Relaxed structures from a DFT study of Mg on In's site at the In core of the 90° Shockley partial in InP (F-43m)

They can include metastable forms and reference structures, such as a clean host or a free molecule. Learned potentials proposed many of the starting structures, and made any amorphous part.

The defect in the dipole's cell (In287MgP288, net moment 1 μB), relaxed in r2SCAN:
576
Lattice="20.4103 -20.5032 0.021 22.9027 20.5032 -0.0398 0 0 16.707" pbc="T T T"
P 21.229 -17.522 0.018
In 23.622 -16.656 0.023
P 16.279 -14.096 0.016
P 23.512 -14.098 0.011
In 18.697 -13.244 0.014
P 11.414 -10.673 0.027
P 18.673 -10.682 0.007
In 8.97 -6.355 0.02
In 30.7 -6.424 0.013
P 30.773 -3.865 -0.004
P 37.692 -3.922 -0.003
P 8.894 -3.784 0.023
In 3.976 -2.981 0.018
In 1.136 0.428 0.021
P 36.878 2.933 -0.001
In 39.29 3.845 -0.018
P 17.418 6.427 -0.009
P 24.592 6.421 -0.012
P 31.878 6.358 0.036
In 34.303 7.243 -0.003
In 19.815 7.273 -0.014
In 27.016 7.268 -0.004
P 12.65 9.802 -0.019
P 19.834 9.825 -0.004
P 27.055 9.832 -0.007
In 15.045 10.639 0.022
In 22.231 10.689 -0.013
In 29.476 10.691 0.009
P 22.186 13.247 -0.015
P 29.456 13.261 -0.01
In 17.392 14.037 -0.008
In 24.59 14.102 -0.018
P 24.469 16.66 -0.03
In 19.639 17.497 -0.026
P 3.568 -0.441 0.09
In 8.328 0.432 0.053
In 31.868 3.774 0.1
P 15.006 13.182 0.076
In 33.174 -3.066 0.259
P 33.924 -0.615 0.873
P 36.001 -0.612 1.773
In 12.669 -6.332 2.044
P 12.747 -3.749 1.966
P 30.032 -0.491 1.989
P 15.682 -0.418 2.046
P 22.921 -0.43 2.046
In 25.366 0.446 1.982
In 11.518 0.66 1.983
In 9.056 7.305 2.035
P 17.627 -17.511 2.1
In 20.035 -16.652 2.105
P 19.913 -14.098 2.099
P 27.083 -14.052 2.073
In 15.025 -13.275 2.105
In 22.316 -13.242 2.097
P 15.034 -10.693 2.098
P 22.285 -10.685 2.088
P 29.447 -10.662 2.075
In 31.859 -9.883 2.081
In 10.209 -9.776 2.119
In 17.46 -9.833 2.097
In 24.681 -9.818 2.087
P 31.846 -7.351 2.083
P 17.516 -7.265 2.096
P 24.718 -7.265 2.079
P 10.226 -7.186 2.111
In 19.942 -6.409 2.087
In 27.117 -6.414 2.078
P 27.221 -3.859 2.065
P 5.24 -3.811 2.116
P 20.091 -3.848 2.084
In 36.518 -3.119 2.101
In 22.516 -2.971 2.069
In 29.619 -3.03 2.079
In 7.66 -2.913 2.144
In 15.258 -2.942 2.055
In 4.831 0.437 2.139
In 18.127 0.412 2.063
In 40.859 0.443 2.056
P 4.404 2.978 2.084
P 18.454 2.968 2.058
P 25.694 2.992 2.052
P 11.379 3.154 2.066
In 35.544 3.709 2.087
In 20.861 3.844 2.063
In 28.156 3.82 2.063
In 6.758 3.909 2.051
In 13.809 3.937 2.071
P 35.505 6.311 2.073
P 20.987 6.403 2.075
P 28.235 6.39 2.077
P 13.824 6.47 2.082
In 30.671 7.234 2.127
In 16.236 7.263 2.083
In 23.392 7.276 2.076
P 16.24 9.806 2.106
P 23.432 9.836 2.078
P 30.7 9.818 2.097
In 18.632 10.664 2.086
In 25.845 10.697 2.08
P 18.585 13.215 2.088
P 25.818 13.261 2.074
In 20.972 14.086 2.074
In 28.234 14.128 2.081
P 20.844 16.641 2.06
In 23.23 17.509 2.055
P 22.861 20.056 2.057
In 34.228 -6.524 2.21
P 33.031 2.879 2.237
P 7.312 -0.361 2.251
P 34.167 -3.992 2.38
In 32.352 0.4 2.625
In 28.822 0.427 4.026
In 37.114 0.419 3.997
In 11.605 -2.975 4.122
P 12.344 -0.489 4.052
P 26.432 -0.437 4.116
P 39.599 -0.439 4.084
In 21.731 0.436 4.14
P 22.057 2.985 4.144
In 39.288 3.832 4.142
In 24.484 3.852 4.14
P 10.245 6.533 4.139
P 24.448 16.65 4.148
In 19.647 17.527 4.14
P 21.234 -17.523 4.191
In 23.628 -16.66 4.194
P 16.276 -14.109 4.187
P 23.507 -14.107 4.185
In 18.695 -13.253 4.185
In 25.896 -13.244 4.18
P 11.417 -10.686 4.199
P 18.677 -10.692 4.179
P 25.853 -10.694 4.174
In 28.246 -9.857 4.168
In 13.832 -9.784 4.18
In 21.088 -9.834 4.176
P 21.139 -7.276 4.168
P 28.247 -7.32 4.167
P 13.861 -7.198 4.164
In 30.661 -6.58 4.176
In 16.309 -6.376 4.177
In 23.543 -6.403 4.165
In 9.021 -6.265 4.205
P 30.64 -4.061 4.151
P 37.709 -3.897 4.2
P 16.423 -3.808 4.176
P 23.681 -3.848 4.155
P 9.044 -3.653 4.216
In 3.947 -2.988 4.193
In 18.889 -2.973 4.163
In 26.087 -2.982 4.15
P 3.571 -0.442 4.177
P 19.28 -0.43 4.175
In 1.155 0.431 4.16
In 14.735 0.449 4.21
P 29.35 2.948 4.173
P 14.919 3.001 4.151
P 36.854 2.967 4.159
P 7.862 3.115 4.171
In 17.322 3.845 4.157
In 10.222 4.011 4.199
P 31.873 6.349 4.237
P 17.402 6.399 4.173
P 24.603 6.415 4.156
In 34.306 7.226 4.167
In 12.652 7.31 4.17
In 19.801 7.256 4.164
In 27.026 7.275 4.16
P 12.641 9.843 4.168
P 19.826 9.81 4.17
P 27.073 9.845 4.163
In 15.053 10.627 4.202
In 22.223 10.68 4.167
In 29.495 10.722 4.177
P 22.178 13.237 4.163
P 29.502 13.305 4.166
In 17.395 14.054 4.182
In 24.58 14.094 4.159
In 31.851 3.765 4.32
P 15.027 13.161 4.252
In 8.366 0.604 4.419
In 32.931 -3.112 4.459
P 32.248 -0.631 5.098
In 10.823 0.608 5.766
P 30.168 -0.63 5.936
P 36.136 -0.491 6.146
P 17.529 -7.262 6.25
P 20.1 -3.851 6.237
P 27.187 -3.89 6.25
In 29.582 -3.121 6.225
In 22.522 -2.975 6.242
P 22.916 -0.433 6.222
In 40.845 0.429 6.168
In 25.331 0.46 6.224
P 18.478 2.976 6.247
P 25.674 3.004 6.238
P 11.427 3.059 6.208
In 20.886 3.843 6.239
In 13.814 3.894 6.25
In 28.121 3.852 6.234
P 13.83 6.439 6.24
P 20.994 6.403 6.25
In 9.05 7.311 6.244
In 23.399 7.267 6.245
P 25.802 13.241 6.247
In 20.975 14.097 6.249
In 28.215 14.099 6.248
P 20.843 16.654 6.233
In 23.231 17.523 6.236
P 22.883 20.074 6.212
P 17.606 -17.521 6.274
In 20.02 -16.666 6.278
P 19.904 -14.109 6.276
P 27.076 -14.056 6.286
In 22.308 -13.253 6.274
In 15.069 -13.234 6.277
P 15.052 -10.665 6.264
P 22.277 -10.695 6.267
P 29.444 -10.654 6.264
In 31.853 -9.86 6.283
In 10.213 -9.782 6.287
In 17.477 -9.823 6.265
In 24.673 -9.827 6.26
P 24.706 -7.275 6.256
P 31.845 -7.325 6.289
P 10.229 -7.192 6.288
In 19.952 -6.408 6.253
In 27.106 -6.441 6.257
In 12.67 -6.326 6.278
P 5.201 -3.848 6.275
P 12.741 -3.737 6.294
In 36.508 -3.034 6.271
In 7.606 -2.929 6.287
In 15.248 -2.926 6.289
P 7.001 -0.434 6.335
In 4.628 0.427 6.314
In 18.116 0.431 6.292
P 4.373 2.982 6.275
In 35.635 3.835 6.282
In 6.736 3.899 6.285
P 28.225 6.413 6.256
P 35.553 6.399 6.259
In 16.232 7.259 6.266
In 30.66 7.258 6.303
P 16.242 9.804 6.289
P 23.43 9.827 6.252
P 30.696 9.834 6.271
In 18.636 10.657 6.26
In 25.842 10.68 6.252
P 18.594 13.207 6.261
In 34.238 -6.514 6.355
P 15.654 -0.385 6.407
P 33.214 2.936 6.416
P 34.189 -3.976 6.462
In 33.828 0.449 6.809
P 10.546 -0.452 8.09
P 26.622 -0.427 8.239
In 29.116 0.434 8.169
In 37.361 0.395 8.193
In 28.267 -9.799 8.348
P 21.137 -7.267 8.346
P 28.297 -7.251 8.35
P 13.896 -7.242 8.339
In 16.336 -6.408 8.344
In 23.544 -6.397 8.345
P 16.485 -3.853 8.33
P 30.775 -3.86 8.35
P 23.689 -3.836 8.333
In 18.93 -2.993 8.335
In 26.096 -2.954 8.33
In 11.269 -2.924 8.282
P 19.367 -0.459 8.315
P 39.761 -0.449 8.299
In 21.768 0.442 8.31
P 7.927 2.986 8.341
P 22.067 2.991 8.331
P 29.384 2.977 8.3
P 15.001 3.114 8.337
In 39.291 3.843 8.336
In 10.279 3.916 8.305
In 17.38 3.908 8.341
In 24.487 3.866 8.33
P 24.595 6.421 8.34
P 10.249 6.458 8.31
In 12.649 7.272 8.328
In 19.833 7.288 8.341
In 27.018 7.263 8.349
P 12.646 9.808 8.334
P 27.05 9.826 8.346
In 22.237 10.696 8.341
P 29.438 13.243 8.344
P 22.185 13.252 8.339
In 17.393 14.038 8.345
In 24.589 14.103 8.337
P 24.46 16.659 8.325
In 19.641 17.498 8.327
P 21.217 -17.524 8.372
In 23.607 -16.655 8.379
P 16.28 -14.099 8.37
P 23.507 -14.097 8.366
In 18.699 -13.248 8.367
In 25.885 -13.195 8.359
P 11.415 -10.675 8.381
P 18.676 -10.686 8.356
P 25.869 -10.647 8.353
In 13.841 -9.814 8.36
In 21.088 -9.828 8.355
In 8.948 -6.379 8.378
In 30.7 -6.419 8.366
P 37.694 -3.92 8.35
P 8.851 -3.821 8.381
In 3.966 -2.982 8.374
P 3.556 -0.442 8.444
In 1.128 0.426 8.376
In 8.163 0.413 8.426
P 36.879 2.933 8.353
P 17.44 6.449 8.35
P 31.878 6.357 8.388
In 34.303 7.241 8.351
P 19.841 9.837 8.351
In 15.043 10.64 8.377
In 29.47 10.679 8.362
P 15.007 13.184 8.429
In 14.532 0.604 8.524
In 31.868 3.773 8.453
In 33.178 -3.065 8.614
P 33.928 -0.612 9.229
In 12.057 0.61 9.828
P 36.004 -0.613 10.124
P 12.757 -3.724 10.294
P 30.029 -0.488 10.343
In 25.39 0.448 10.33
P 27.079 -14.057 10.43
P 22.283 -10.684 10.444
P 29.444 -10.661 10.428
In 31.855 -9.877 10.434
In 17.463 -9.841 10.446
In 24.68 -9.815 10.443
P 17.522 -7.276 10.44
P 24.716 -7.261 10.434
P 31.845 -7.345 10.436
In 19.945 -6.414 10.436
In 27.115 -6.409 10.434
In 12.673 -6.307 10.392
P 20.101 -3.853 10.431
P 27.219 -3.853 10.42
In 22.524 -2.969 10.419
In 29.618 -3.026 10.433
In 15.286 -2.939 10.396
P 15.917 -0.451 10.4
P 22.951 -0.429 10.387
In 18.287 0.426 10.427
In 40.864 0.442 10.415
P 4.39 2.976 10.44
P 18.506 2.982 10.424
P 25.702 2.996 10.408
P 11.426 3.052 10.381
In 35.543 3.708 10.441
In 28.162 3.822 10.418
In 6.746 3.9 10.4
In 20.9 3.857 10.425
In 13.787 3.96 10.398
P 35.504 6.311 10.427
P 21.003 6.413 10.43
P 28.239 6.392 10.431
P 13.84 6.49 10.428
In 9.053 7.305 10.385
In 16.247 7.275 10.439
In 23.404 7.282 10.431
P 23.436 9.841 10.432
In 18.637 10.672 10.44
In 25.847 10.697 10.434
P 18.587 13.222 10.443
P 25.813 13.258 10.429
In 20.974 14.091 10.43
In 28.228 14.122 10.437
P 20.844 16.645 10.416
In 23.231 17.512 10.413
P 22.869 20.06 10.425
P 17.626 -17.512 10.457
In 20.034 -16.653 10.464
P 19.912 -14.098 10.456
In 15.026 -13.277 10.459
In 22.315 -13.241 10.454
P 15.035 -10.696 10.454
In 10.213 -9.772 10.473
P 10.233 -7.183 10.461
P 5.227 -3.82 10.471
In 36.519 -3.12 10.455
In 7.648 -2.926 10.508
In 4.79 0.433 10.514
In 30.674 7.236 10.482
P 16.246 9.817 10.46
P 30.703 9.82 10.45
In 34.228 -6.523 10.563
P 7.245 -0.385 10.647
P 33.03 2.879 10.591
P 34.168 -3.991 10.734
In 32.353 0.399 10.982
P 12.346 -0.419 12.207
P 39.595 -0.438 12.439
In 28.823 0.428 12.387
In 37.11 0.42 12.353
P 16.276 -14.109 12.542
P 23.508 -14.107 12.543
In 18.694 -13.252 12.541
In 25.897 -13.244 12.534
P 18.675 -10.691 12.535
P 25.852 -10.694 12.529
In 28.246 -9.857 12.522
In 13.831 -9.778 12.532
In 21.087 -9.832 12.532
P 21.137 -7.273 12.524
P 28.246 -7.319 12.521
P 13.861 -7.191 12.511
In 30.66 -6.578 12.531
In 16.316 -6.393 12.521
In 23.54 -6.399 12.52
P 30.639 -4.059 12.506
P 16.444 -3.836 12.51
P 23.68 -3.843 12.511
In 18.904 -2.98 12.512
In 26.086 -2.977 12.507
In 11.648 -2.884 12.45
P 19.392 -0.451 12.534
P 26.43 -0.432 12.479
In 1.162 0.431 12.535
In 14.753 0.401 12.472
In 21.81 0.439 12.504
P 29.351 2.949 12.53
P 14.924 2.977 12.459
P 22.076 2.991 12.513
P 36.853 2.967 12.513
P 7.88 3.101 12.508
In 17.314 3.836 12.502
In 39.287 3.833 12.498
In 24.498 3.859 12.501
In 10.252 3.977 12.457
P 17.408 6.394 12.522
P 24.611 6.421 12.513
P 10.251 6.51 12.472
In 34.306 7.228 12.521
In 12.649 7.317 12.507
In 19.804 7.256 12.517
In 27.032 7.28 12.515
P 12.639 9.849 12.518
P 19.828 9.811 12.524
P 27.078 9.85 12.518
In 22.224 10.681 12.521
In 29.501 10.729 12.53
P 22.179 13.238 12.518
P 29.512 13.313 12.517
In 17.395 14.055 12.537
In 24.581 14.095 12.515
P 24.449 16.651 12.505
In 19.646 17.528 12.496
P 21.235 -17.523 12.551
In 23.63 -16.66 12.554
P 11.418 -10.684 12.554
In 9.034 -6.248 12.551
P 37.708 -3.896 12.556
P 9.077 -3.639 12.557
In 3.949 -2.991 12.55
P 3.58 -0.443 12.576
P 31.874 6.351 12.593
In 15.053 10.629 12.554
P 15.027 13.163 12.606
In 31.852 3.767 12.675
In 32.93 -3.11 12.812
In 8.365 0.588 12.768
P 32.245 -0.63 13.455
In 10.892 0.665 13.97
P 30.166 -0.63 14.297
P 36.13 -0.491 14.5
In 40.84 0.43 14.525
P 11.431 3.098 14.524
In 13.821 3.904 14.54
P 17.607 -17.52 14.63
In 20.022 -16.664 14.635
P 19.903 -14.106 14.632
P 27.086 -14.06 14.635
In 22.308 -13.251 14.63
In 15.067 -13.231 14.63
P 15.051 -10.661 14.616
P 22.276 -10.693 14.623
P 29.449 -10.664 14.613
In 31.855 -9.863 14.636
In 10.216 -9.773 14.641
In 17.476 -9.821 14.621
In 24.672 -9.826 14.613
P 17.525 -7.26 14.608
P 24.703 -7.273 14.611
P 31.845 -7.327 14.643
P 10.235 -7.182 14.637
In 19.949 -6.407 14.611
In 27.105 -6.441 14.612
In 12.673 -6.304 14.621
P 20.098 -3.85 14.6
P 27.184 -3.891 14.605
P 5.219 -3.843 14.628
P 12.752 -3.715 14.629
In 29.58 -3.121 14.581
In 15.273 -2.953 14.617
In 22.521 -2.974 14.602
In 36.505 -3.035 14.626
In 7.634 -2.943 14.624
P 15.728 -0.441 14.623
P 22.927 -0.434 14.613
In 18.159 0.408 14.59
In 25.339 0.462 14.597
P 4.396 2.982 14.628
P 18.459 2.967 14.603
P 25.679 3.006 14.601
In 20.867 3.84 14.595
In 35.634 3.836 14.637
In 6.76 3.897 14.619
In 28.124 3.855 14.592
P 13.834 6.448 14.574
P 20.991 6.4 14.604
P 28.227 6.417 14.612
P 35.553 6.4 14.613
In 9.062 7.298 14.576
In 16.234 7.263 14.608
In 23.397 7.267 14.599
P 16.243 9.806 14.64
P 23.432 9.828 14.606
P 30.699 9.84 14.626
In 18.637 10.658 14.612
In 25.844 10.683 14.605
P 18.595 13.207 14.615
P 25.809 13.244 14.6
In 20.975 14.097 14.604
In 28.224 14.104 14.599
P 20.844 16.654 14.588
In 23.231 17.522 14.592
P 22.875 20.072 14.574
In 34.237 -6.515 14.709
P 7.075 -0.44 14.736
In 4.683 0.43 14.696
In 30.661 7.263 14.658
P 34.187 -3.977 14.816
P 33.213 2.937 14.771
In 33.823 0.45 15.165
P 10.876 -0.347 16.479
In 29.113 0.434 16.527
In 37.355 0.395 16.547
P 26.62 -0.43 16.609
In 10.273 3.938 16.611
In 25.89 -13.196 16.705
P 25.871 -10.649 16.703
In 13.84 -9.809 16.711
In 21.086 -9.826 16.71
In 28.272 -9.807 16.697
P 21.134 -7.265 16.704
P 28.299 -7.258 16.701
P 13.891 -7.235 16.687
In 16.332 -6.403 16.704
In 23.542 -6.398 16.701
P 16.474 -3.846 16.697
P 23.687 -3.838 16.692
In 18.92 -2.99 16.693
In 26.094 -2.956 16.687
In 11.324 -2.904 16.651
P 19.314 -0.45 16.692
P 39.752 -0.452 16.651
In 21.729 0.439 16.682
Mg 14.921 0.647 16.659
P 7.942 2.988 16.692
P 22.051 2.987 16.686
P 29.384 2.977 16.657
P 14.902 3.094 16.672
In 17.305 3.883 16.683
In 24.474 3.865 16.685
P 10.256 6.472 16.662
In 12.663 7.265 16.672
